{"compound": "amorphous In-Ga-Zn-O (In:Ga:Zn = 5:1:3)", "system": "H atom (neighbours In at 1.81 Å (which has 4 O), In at 1.90 Å (5 O); nearest O at 2.51 and 2.59 Å) at interstitial H (charge -1; as H on metal; nearest metals In at 1.8 Å, In at 1.9 Å, Zn at 2.7 Å, Zn at 3.4 Å and In at 3.4 Å)", "method": "LAK on r2SCAN geometries", "remark": "such values missed their lab check, which had only other elements; a learned potential made the glass; usually not the lowest form at this charge; includes a lasting rearrangement of the glass", "quadrupole coupling C_Q of ²H [MHz]": 0.074, "field-gradient asymmetry η": 0.13}
{"compound": "indium gallium oxide (amorphous, 2 In per 1 Ga)", "system": "H atom (of a hydroxyl; nearest O at 0.985 and 1.84 Å; its O has In at 2.13 Å (which has 6 O), In at 2.16 Å (6 O)) at interstitial H (charge +1; as a hydroxyl; nearest metals In at 2.5 Å, In at 2.6 Å, In at 2.7 Å, In at 2.7 Å and Ga at 3.2 Å)", "method": "DFT (r2SCAN)", "remark": "such values missed their lab check, which had only other elements; a learned potential made the glass", "quadrupole coupling C_Q of ²H [MHz]": 0.233, "field-gradient asymmetry η": 0.05}
{"compound": "indium zinc oxide (amorphous, 1 In per 3 Zn)", "system": "H atom (neighbours Zn at 1.64 Å (which has 3 O), Zn at 1.68 Å (3 O); nearest O at 2.48 and 2.58 Å) at interstitial H (charge -1; as H on metal; nearest metals Zn at 1.6 Å, Zn at 1.7 Å, Zn at 2.7 Å, In at 2.9 Å and Zn at 3.2 Å)", "method": "HSE06 on r2SCAN geometries", "remark": "such values missed their lab check, which had only other elements; a learned potential made the glass; usually not the lowest form at this charge; includes a lasting rearrangement of the glass", "quadrupole coupling C_Q of ²H [MHz]": 0.055, "field-gradient asymmetry η": 0.70}
{"compound": "amorphous In-Zn oxide (In:Zn = 5:1)", "system": "H atom (neighbours In at 1.78 Å (which has 3 O), In at 2.29 Å (5 O); nearest O at 2.63 and 2.78 Å) at an O vacancy holding one H (charge +1; as H on metal; the missing O was bonded to 4 In; nearest metals In at 2.0 Å, In at 2.4 Å, In at 2.5 Å, In at 2.7 Å and Zn at 3.1 Å)", "method": "LAK on r2SCAN geometries", "remark": "such values missed their lab check, which had only other elements; a learned potential made the glass", "quadrupole coupling C_Q of ²H [MHz]": 0.050, "field-gradient asymmetry η": 0.23}
{"compound": "amorphous In-Ga oxide (In:Ga = 3:1)", "system": "H atom (neighbours In at 1.73 Å (which has 4 O), In at 2.01 Å (5 O); nearest O at 2.28 and 2.46 Å) at interstitial H (charge -1; as H on metal; nearest metals In at 1.7 Å, In at 2.0 Å, In at 3.0 Å, In at 3.3 Å and In at 3.4 Å)", "method": "HSE06 on r2SCAN geometries", "remark": "such values missed their lab check, which had only other elements; a learned potential made the glass; usually not the lowest form at this charge", "quadrupole coupling C_Q of ²H [MHz]": 0.084, "field-gradient asymmetry η": 0.05}
{"compound": "amorphous In-Ga-Zn-O (In:Ga:Zn = 1:3:2)", "system": "H atom (neighbours Ga at 1.57 Å (which has 3 O), Zn at 2.08 Å (4 O); nearest O at 2.53 and 2.82 Å) at an O vacancy holding one H (charge +1; as H on metal; the missing O was bonded to 2 Ga and 1 Zn; nearest metals Ga at 1.8 Å, Zn at 2.0 Å, Ga at 2.8 Å, Zn at 3.3 Å and Ga at 3.5 Å)", "method": "HSE06 on r2SCAN geometries", "remark": "such values missed their lab check, which had only other elements; a learned potential made the glass; includes a lasting rearrangement of the glass", "quadrupole coupling C_Q of ²H [MHz]": 0.081, "field-gradient asymmetry η": 0.15}
{"compound": "amorphous In-Ga-Zn-O (In:Ga:Zn = 2:1:2)", "system": "H atom (of a hydroxyl; nearest O at 0.998 and 1.61 Å; its O has Zn at 2.07 Å (which has 4 O), In at 2.13 Å (6 O), In at 2.19 Å (5 O)) at interstitial H (charge +1; as a hydroxyl; nearest metals Zn at 2.4 Å, Zn at 2.4 Å, In at 2.5 Å, In at 2.6 Å and Ga at 2.7 Å)", "method": "DFT (r2SCAN)", "remark": "such values missed their lab check, which had only other elements; a learned potential made the glass", "quadrupole coupling C_Q of ²H [MHz]": 0.191, "field-gradient asymmetry η": 0.05}
{"compound": "amorphous In-Ga-Zn-O (In:Ga:Zn = 1:3:6)", "system": "H atom (of a hydroxyl; nearest O at 1.005 and 1.66 Å; its O has Zn at 2.05 Å (which has 4 O), Zn at 2.06 Å (4 O), Zn at 2.09 Å (4 O)) at interstitial H (charge +1; as a hydroxyl; nearest metals Zn at 2.3 Å, Zn at 2.4 Å, Zn at 2.8 Å, Zn at 2.9 Å and In at 2.9 Å)", "method": "LAK on r2SCAN geometries", "remark": "such values missed their lab check, which had only other elements; a learned potential made the glass", "quadrupole coupling C_Q of ²H [MHz]": 0.183, "field-gradient asymmetry η": 0.11}